Calculated properties

| compound | system | method | remark | reaction threshold energy from thermochemistry at 0 K [eV] |
|---|---|---|---|---|
| the gas-phase ion-pair formation e⁻ + Zr(vinyl)(NMe2)3 → Zr(NMe2)3⁺ + C2H3⁻ + e⁻ | - | B2GP-PLYP-D3(BJ)//ωB97X-D3(BJ) | not checked against measurements | 8.11 |
| gas-phase dissociative electron attachment e⁻ + Ga(NH2)(NHtBu)2 → Ga(NH2)(NHtBu)⁻ + NHtBu | - | B2GP-PLYP-D3(BJ)//ωB97X-D3(BJ) | not checked against measurements | 2.11 |
| gas-phase ion-pair formation e⁻ + InMe2(NC4H8) → InMe(NC4H8)⁺ + CH3⁻ + e⁻ | ligand: pyrrolidino | CCSD(T)//ωB97X-D3(BJ) | not checked against measurements | 8.74 |
| gas-phase ion-pair formation e⁻ + TeMe(NEt2) → TeMe⁻ + NEt2⁺ (rearranged) + e⁻ | - | PBE0-D3(BJ)//ωB97X-D3(BJ) | not checked against measurements | 5.16 |
| the gas-phase dissociative electron attachment e⁻ + Co(NH2)(cod) → Co(cod) + NH2⁻ | cod: 1,5-cyclooctadiene | PBE0-D3(BJ)//ωB97X-D3(BJ) | not checked against measurements | 2.67 |
| MoCl5⁻ formation through loss of neutral SH in DEA to gaseous MoCl5(SH) | - | CCSD(T)//ωB97X-D3(BJ) | not checked against measurements; some of this molecule's thresholds have a large triples correction | -3.35 |
| Co(CO)3⁻ formation by electron attachment to gas-phase CoF(CO)3 with loss of a neutral fluorine atom | - | CCSD(T)//ωB97X-D3(BJ) | not checked against measurements; a large triples correction; a ground state's spin is unsure | 2.06 |
| gas-phase dissociative electron attachment e⁻ + Hf(CF3)(NMe2)3 → Hf(NMe2)3 + CF3⁻ | - | ωB97M-V//ωB97X-D3(BJ) | not checked against measurements | 2.07 |
| electron-impact dissociative ionization of gaseous AsH2(hmds) to neutral AsH2 and a rearranged hmds⁺ cation, with 2 electrons leaving | hmds: bis(trimethylsilyl)amido | ωB97M-V//ωB97X-D3(BJ) | not checked against measurements | 8.47 |
| gas-phase dissociative electron attachment e⁻ + BMe2(tBu) → BMe2 + tBu⁻ | - | ωB97M-V//ωB97X-D3(BJ) | not checked against measurements | 4.16 |
| gas-phase dissociative ionization e⁻ + MgCp(NEt2) → MgCp⁺ + NEt2 + 2 e⁻ | - | B2GP-PLYP-D3(BJ)//ωB97X-D3(BJ) | not checked against measurements | 9.61 |
| the gas-phase dissociative ionization e⁻ + MnCp(CO)2(N2) → MnCp(CO)2 + N2⁺ + 2 e⁻ | - | B2GP-PLYP-D3(BJ)//ωB97X-D3(BJ) | this method's mean absolute error is over its lab check's limit; the double hybrid and the other functionals disagree; a ground state's spin is unsure; spin-contaminated | 17.45 |
| e + SeH(NiPr2) → NiPr2 + SeH+ + 2e (dissociative ionization, gas phase) | - | CCSD(T)//ωB97X-D3(BJ) | not checked against measurements | 11.70 |
| gas-phase dissociative ionization e⁻ + AlCl2(SMe) → AlCl2 + SMe⁺ (rearranged) + 2 e⁻ | - | ωB97M-V//ωB97X-D3(BJ) | not checked against measurements | 11.69 |
| gas-phase dissociative ionization e⁻ + PH2(SMe) → PH2 + SMe⁺ (rearranged) + 2 e⁻ | - | PBE0-D3(BJ)//ωB97X-D3(BJ) | not checked against measurements | 10.70 |
| e + C2F5CH2OH → CH2OH + C2F5+ + 2e (dissociative ionization, gas phase) | parent molecule: 2,2,3,3,3-pentafluoro-1-propanol | CCSD(T)//ωB97X-D3(BJ) | - | 13.24 |